First-principles data

formula  symmetry  system  functional  remark  result
wurtzite ZnS  P63mc  +2.4% uniaxial strain along [0001], other dimensions held  SevenNet-0 (machine-learned potential)  -  strain energy 4.294 meV atom⁻¹; applied uniaxial stress (σ > 0 for tension) 2.806 GPa
Mg₃NF₃  Pm3̄m  (111) in-plane biaxial strain of +2.4%, no out-of-plane cell relaxation  PET-OMAD-S (machine-learned potential)  -  strain energy 10.35 meV atom⁻¹; mean in-plane stress (negative in compression) 6.185 GPa
alpha-GeTe  R3m  (112̄0)-plane biaxial strain: +2%  CHGNet 0.3.0 (machine-learned potential)  doubtful  strain energy 1.286 meV atom⁻¹; mean in-plane stress (negative in compression) 0.398 GPa
beta-LiAl  Fd-3m  +1.5% uniaxial strain along [111]  PET-OMat-S (machine-learned potential)  -  strain energy 1.289 meV atom⁻¹; applied uniaxial stress (σ > 0 for tension) 1.667 GPa